With B3LYP-D4/C-PCM, we obtain for the first transition state in the aqueous cleavage of the Hf-N bond of Hf(OH)3-NHHf(OH)3 (a cluster model of the oxidised surface of a nitride of Hf) by H3PO4 (3 further explicit waters, etchant at 1 mol/L, a path on which the metal first binds the new group; at this point: Hf-O forms) a Hf–N distance to the leaving group of 2.270 Å, a magnitude of the imaginary frequency ν‡ of 39 cm^-1, a length of the partially formed Hf-O bond of 3.431 Å and a bond angle between the attacking and departing groups of 76 °.
With B3LYP-D4/C-PCM, we obtain for the intermediate in the aqueous cleavage of the Hf-N bond of Hf(OH)3-NH2 (a cluster model of the oxidised surface of a nitride of Hf) by F⁻ (3 further explicit waters, etchant at 1 mol/L, a path on which the metal first binds the new group; at this point: with the bond whole and a new group other than water on the metal) a Hf–N distance to the leaving group of 2.418 Å, a Hf-F bond length (entering group) of 2.037 Å and an angle of the new bond relative to the bond to the leaving group of 80 °.